Task: estimate the RPBE on rescaled r2SCAN geometries result for a freestanding 0.47-nm-diameter nanowire oriented along the [2-1-10] direction of Ti (titanium) (P63/mmc, No. 194) (3 atoms per unit cell) (remark: not checked against measurements).
Answer: formation energy per atom relative to the parent bulk crystal at 0 K 1.806 eV/atom and surface excess energy based on nominal area at 0 K 1.94 J/m^2

Task: estimate the harmonic transition-state theory on optB88-vdW//rev-vdW-DF2 result for the reaction Al(CH3CH(CH2)CH3)(Cp)* → Al(CH3CH(CH2)CH3)* + (Cp)* on Al/Ru-terminated RuAl(110) (remark: the same calculation in rev-vdW-DF2 missed its lab check on barriers).
Answer: log10 of the reverse rate coefficient in s⁻¹ per surface site at 300 °C, for unit coverages of the reacting species 8.5

Q: What does r²SCAN give for C substituting for Si at the Σ5 (310)[001] symmetric tilt grain boundary in fluorite NiSi2 (0.92 nm² per solute atom) (remark: not checked against measurements; the fracture surfaces are metastable; a lower, rearranged form isn't counted; the cut leaves faces that lie above the crystal's plain ones)?
A: The free-surface segregation energy from its most stable form, off the lattice sites beside an empty Si site, in bulk NiSi2 (negative if bound) (solute at its most stable site on either fracture surface) is -2.31 eV.

Q: What does HISS give for Si3≡C• adatom over a second-layer C near the polar-face nitrided SiO2/4H-SiC interface (0.5 Å into the amorphous SiO2 from interface 1, the Si face, (0001), of 4H-SiC against nitrided SiO2, total charge +1, reaction: C-H → bare C + H in a nearby bond) (remark: one path at one site in one model; the bonds that change differ from those named; an end point may not be fully relaxed; the path dips below its end; the same calculation in HSE06 missed its lab check)?
A: The energy of the final state relative to the neutral passivated site alone and a hole at the valence edge of 4H-SiC is 1.99 eV.

Q: What does G0W0@ωB97X-D3(BJ)//ωB97X-D3(BJ) give for gaseous PH(tBu) (name: (tert-butyl)hydridophosphorus) (remark: not checked against measurements)?
A: The E_B of occupied level 13 (numbered from the HOMO, degenerate levels grouped) is 22.5 eV and the E_B of occupied level 14 (numbered from the HOMO, degenerate levels grouped) is 25.7 eV.

Task: estimate the r2SCAN+rVV10 result for the reaction Si-H + HBr → Si-Br + H2 of one molecule with one Si-H bond in hydrogenated amorphous silicon-carbon alloy (a-SiC:H) with 42 at.% H (model composition Si40C44H60) (attack at Si bearing 1 H and 3 C, leaving H attached to 1 Si, one 1.48 Å bond chosen as representative) (remark: the glass is a bond-switching model).
Answer: calculated band gap E_g at Γ of the pristine host (no molecule present) 3.16 eV, calculated supercell band gap at Γ with the unreacted molecule nearby 3.07 eV, calculated transition-state band gap at Γ 2.31 eV and calculated product-state energy gap of the cell at the Gamma point 3.14 eV

Q: What does rev-vdW-DF2 give for an individual Y adatom on the TiN(111) slab whose next-layer N sites are saturated with adsorbed NH (remark: the same calculation in r2SCAN+rVV10 missed its lab check on metal adatoms; it has partly or wholly broken a bond of the surface; an idealized termination)?
A: The adsorption energy relative to the free atom (negative = bound) is -5.445 eV.

Q: What does r2SCAN on HSE06 geometries give for Zn on Al's site next to interstitial H in wurtzite AlN (P63mc) (charge +1, spin 1/2, about Cs symmetry)?
A: The net spin magnetization summed over all Al sites is 0.01 electrons, the net spin magnetization summed over all H sites is 0.00 electrons, the net spin magnetization summed over all N sites is 0.93 electrons and the net spin magnetization summed over all Zn sites is 0.06 electrons.

Task: estimate the PBEsol ΔSCF on r2SCAN+rVV10 geometries result for a surface Rh atom (bonded to 9 Rh, and to Cl and W of the adsorbate; 0.1 Å above the adsorbate-free surface's top heavy atom; one of 2 alike) beside the adsorbed product of the step WCl4* → WCl3* + Cl* (earlier: WCl5 dissociates at its bond to Cl) on adsorbate-free Rh(111) (surface concentration Γ = 1.01 nm⁻²) (remark: its lab check passed, but had no case like this; the product may have lower forms).
Answer: BE(Rh 3d5/2) relative to the Fermi edge with single-line experimental calibration 306.80 eV and rhodium 3d5/2 core-electron binding energy shift (ΔCEBE) from the same level in the substrate -0.42 eV

Q: What does LC-ωPBE-D3(BJ)/SMD//B3LYP-D4 give for the Ge-Ge bond scission of the Ge model cluster GeH(GeH3)(OH)-GeH3 by F⁻ in the presence of NH4⁺ in water (extra explicit H2O: 3, etchant: 1 mol/L, preassociated, pathway: direct, no adduct) (remark: this method missed its lab check; ωB97M-V's barriers for Ge and SiGe are far above those from measured etch rates)?
A: The ΔG‡(25 °C, largest rise from reactants or any earlier minimum) is 135.7 kJ/mol and the common logarithm of the transition-state theory (TST) rate per bond per second with 1 molar pre-associated etchant at 25 °C is -11.0.

Q: What does rev-vdW-DF2 give for the reaction Ni(iPr-dad)* + O* → Ni* + CH3CH(CH3)NCH(O)CHNCH(CH3)CH3* on Ni(111) (iPr-dad: 1,4-diisopropyl-1,4-diazabutadiene) (remark: this method missed its lab check; the saddle is only one stage's, and another may be higher; DFT didn't follow the whole path)?
A: The ΔE‡ from the separately adsorbed reactants is 1.80 eV.

Q: What does RPBE//rev-vdW-DF2 give for the reaction Co(acac)2* → Co(CH3C(O)CHC(CH2)O)(acac)* + H* on Co/Si-terminated CoSi(100) precovered with 10.2 H per nm² (1.56 nm² cell, acac: acetylacetonate)?
A: The transition-state energy relative to the gas-phase reactant is 2.90 eV and the transition-state destabilisation relative to the clean surface, both energies referenced to the gas (positive = less stable) is 2.27 eV.

Q: What does G0W0@ωB97X-D3(BJ)//ωB97X-D3(BJ) give for gaseous Si(allyl)(OMe)3 (name: (allyl)trimethoxysilane) (remark: not checked against measurements)?
A: The E_B of occupied level 18 (numbered from the HOMO, degenerate levels grouped) is 22.3 eV, the E_B of occupied level 19 (numbered from the HOMO, degenerate levels grouped) is 22.8 eV, the E_B of occupied level 20 (numbered from the HOMO, degenerate levels grouped) is 24.9 eV, the E_B of occupied level 21 (numbered from the HOMO, degenerate levels grouped) is 30.9 eV and the E_B of occupied level 22 (numbered from the HOMO, degenerate levels grouped) is 31.7 eV.

Task: estimate the PBEsol ΔSCF on r2SCAN+rVV10 geometries result for a surface Ga atom (bonded to H and 3 N; 0.1 Å above the adsorbate-free surface's top heavy atom; one of 2 alike) beside reacted trisilylamine (split into H7NSi3 (on N) and 2 × H (on Ga)) on bare GaN(10-10) surface (surface concentration Γ = 1.01 nm⁻²) (remark: its lab check passed, but had no case like this; other products may be lower).
Answer: gallium 2p3/2 core-electron binding energy shift (ΔCEBE) from the same level in the substrate 0.34 eV

Q: What does HSE06-D3(BJ) on r2SCAN+rVV10 geometries give for one F atom on an unsupported h-BN monolayer with a 21.8° misorientation tilt boundary of five- and seven-membered rings bearing N–N bonds (at the permeation transition state, relaxed defect with two inequivalent sides, one labeled upper) (remark: bonds of the sheet break open)?
A: The net spin magnetisation is 1 Bohr magnetons.

Q: What does HISS give for a pair made of hydrogen at an interstitial site and a magnesium-for-hafnium substitution in HfZrO4 (HZO) (Pc, No. 7) (total magnetic moment 1 μB for q = +2 and 0 μB for q = +1, metastable configuration at q = +1) (remark: such values missed their lab check)?
A: The vertical optical emission energy, conduction band to defect, charge +2 before capture is 3.88 eV.

Q: What does PBEsol on HSE06 geometries give for B on C's site next to interstitial H in 3C-SiC (F-43m) (3C polytype, charge +1, spin 1/2, about C2v symmetry, nucleus: Si with 1 H at 1.72 Å, 3 C at 1.84 to 1.89 Å and 1 B at 2.03 Å, 2.03 Å from the atom with the most spin, mean of 2 alike) (remark: probably depends on the cell's size; the isotropic part lacks core polarization)?
A: The isotropic ²⁹Si hyperfine parameter A_iso is 6.54 MHz and the anisotropic ²⁹Si hyperfine constant b (A∥ = a + 2b) is -0.49 MHz.

Task: estimate the r²SCAN result for a single interstitial Y atom in a-TiN (starting positions at the largest voids, after relaxation, mean over sites) (remark: this method missed its lab check; a learned potential made the glass; single hops understate the barrier to diffusion).
Answer: minimum migration energy for one hop 2.15 eV

Task: estimate the r²SCAN result for an unsupported (001) film with a thickness of 1.11 nm, made of NiSi (nickel monosilicide) (Pnma, No. 62) (conduction along [010] at 300 K, partitioned by atomic-sphere projection weights, slab of 16 atomic layers cleaved to leave Si 0.59 Å above the underlying Ni plane on each face, ordered array of 5.9 F adatoms per nm² on the upper face).
Answer: proportion of the total ballistic conductance G_bal in atomic plane 12 from the top (a plane of silicon) 2.2 %, proportion of the total ballistic conductance G_bal in atomic plane 13 from the top (a plane of silicon) 2.4 %, proportion of the total ballistic conductance G_bal in atomic plane 14 from the top (a plane of nickel) 9.6 %, proportion of the total ballistic conductance G_bal in atomic plane 15 from the top (a plane of nickel) 12.6 % and proportion of the total ballistic conductance G_bal in atomic plane 16 from the top (a plane of silicon) 4.9 %

Q: What does PBEsol on r2SCAN+rVV10 geometries give for a ferroelectric o-phase (Pca21) HfO2 (111) layer between two grounded Ru (0001) contacts (10-cation-plane film, Ru (hcp) strained to match, abrupt contacts, single-domain state, P vs. cubic fluorite) (remark: the same calculation in r2SCAN+rVV10 missed its lab check; includes any change in the interface's bonding)?
A: The switching-induced shift of the electron injection barrier (P away from minus toward the electrode) is -0.26 eV.

Task: estimate the r2SCAN+rVV10 result for the antipolar Pbca phase of HfO2 with 12.5% Ti substitution on the cation sublattice (polar-phase (001) in-plane lattice, ε_∥ = +2%, this phase in its lowest-energy epitaxial orientation, single quasirandom Hf28Ti4O64 supercell).
Answer: mean Bader charge on Ti atoms 2.35 e, mean Bader charge on Hf atoms 2.73 e and mean Bader charge on O atoms -1.34 e

Q: What does r²SCAN give for N on O's site near the interface of amorphous Al2O3 on amorphous InGa3Zn2O8 (6.3 Å into the amorphous InGa3Zn2O8 from interface 1, at a site bonded to 1 Ga + 2 In + 1 Zn) (remark: one site in one model; a metastable level in HSE06; the glass itself may hold the carrier; includes a wider rearrangement of the stack; not converged with the cell's size; its depth differs with its charge; the same calculation in HSE06 missed its lab check)?
A: The thermodynamic transition level ε(+2/+1) relative to the valence band maximum of amorphous InGa3Zn2O8 is 1.21 eV.

Q: What does RPBE on r2SCAN geometries give for one impact of a neutral 15 eV Ar atom on unpassivated a-InGaZnO4 (along the surface normal, aiming point 0.1 Å from the uppermost In atom, trajectory missing O at the top by 1.69 Å and In 1.2 Å below the top by 0.10 Å, 0 K slab, at the instant of maximum force on the projectile) (remark: not checked against measurements; one trajectory, not a mean; a learned potential made the glass)?
A: The potential energy referenced to the undisturbed surface and a distant projectile is 11.46 eV.

Task: estimate the r2SCAN molecular dynamics result for the recoil ejection of Zr from the surface of bare (001)-oriented monoclinic ZrO2, reconstructed (Zr atom 0.92 Å below the topmost atom, with 5 Zr-O bonds to the surface, recoil along the outward surface normal, 1.07 nm² cell, 0 K) (remark: not checked against measurements; may be off, as the trajectory didn't conserve energy well; the free atom's calculated spin isn't the real one's).
Answer: estimated residual outward kinetic energy of ZrO2 after escape, for a recoil energy of 12.57 eV 0.35 eV

Task: estimate the HSE result for a pair made of a magnesium monovacancy and a nitrogen-for-oxygen substitution in MgO (magnesium oxide) (Fm-3m, No. 225) (charge +1, spin 1, about Cs symmetry, nucleus: Mg with 6 O at 2.03 to 2.26 Å, 2.81 Å from the atom with the most spin, mean of 2 alike) (remark: the isotropic part lacks core polarization).
Answer: ²⁵Mg Fermi contact term a_iso -1.12 MHz and anisotropic ²⁵Mg hyperfine coupling constant b (A∥ = a + 2b) -0.28 MHz

Task: estimate the r²SCAN result for Be-Zr co-doped wurtzite AlN with 16.7% Be and 16.7% Zr on the cation sites (zero stress, single Al32Be8Zr8N48 SQS, homogeneous polarization switching via the nonpolar h-BN-like phase) (remark: the same calculation in r2SCAN+rVV10 missed its lab check; real films switch at far lower fields).
Answer: theoretical intrinsic coercivity from the steepest slope of the polarization-reversal path, forward 19.8 MV/cm and intrinsic coercive field from the maximum slope of the switching path, backward 19.6 MV/cm

Q: What does r2SCAN on r2SCAN+rVV10 geometries give for one Xe atom in amorphous GeS2 (at one cell's lowest site, centred 3.81 Å from the nearest atom of the undisturbed glass, closest contact Xe to S 3.88 Å) (remark: not checked against measurements; a learned potential made the glass)?
A: The solution energy E_sol (gas-phase reference, negative = bound) is -0.07 eV.

Task: estimate the B2GP-PLYP-D3(BJ)//ωB97X-D3(BJ) result for the gas-phase dissociative ionization e⁻ + MgCp2(NH3) → MgCp(NH3) + Cp⁺ + 2 e⁻ (remark: not checked against measurements).
Answer: 0 K thermochemical threshold energy 11.62 eV

Task: estimate the r2SCAN+rVV10 result for a shorted capacitor of wurtzite AlN (0001) between W(110) electrodes (8 cation planes thick, bcc W strained to fit the film, abrupt single-domain model, polarized from bottom to top, with one N vacancy in the layer of cation plane 2 from the bottom, one per 42 Å², neutral cell, planes counted from the interface that the polarization points away from) (remark: not checked against measurements).
Answer: electronic density of states D(E_F) in cation layer 7 0.0035 per eV per cation and electronic density of states D(E_F) in cation layer 8 0.019 per eV per cation

Task: estimate the RPBE//rev-vdW-DF2 result for the reaction Ir(Me-amd)(CO)2* → Ir(CO)2* + Me-amd* on Ir(111) precovered with 11.2 Al per nm² (1.61 nm² cell, Me-amd: N,N'-dimethylacetamidinate) (remark: the surface itself rearranges; the search may have missed a lower arrangement of the layer).
Answer: transition-state energy relative to the gas-phase reactant -1.98 eV

Q: What does RPBE//r2SCAN+rVV10 give for a restructured fluorinated (10-10)-oriented wurtzite ZnO surface with F, after exchanging 2.2 × 10¹⁴ O atoms/cm² for 2 F apiece (1.34 nm² supercell) (remark: a rebuilt layer, which a real surface needn't reach)?
A: The vacuum level offset between the modified and unmodified surfaces (modified minus unmodified), referenced to the bulk-like region of the slab is 0.05 eV.

Q: What does optB86b-vdW on r2SCAN geometries give for In impurity in MoC (molybdenum monocarbide) (P-6m2, No. 187) (rich limits from the elemental reference phases or the onset of spontaneous vacancy formation, neglecting secondary compound phases) (remark: not checked against measurements)?
A: The Q_int (equilibrium, Mo-rich, from the most stable site) is 8.85 eV and the Q_int (equilibrium, C-rich, from the most stable site) is 9.30 eV.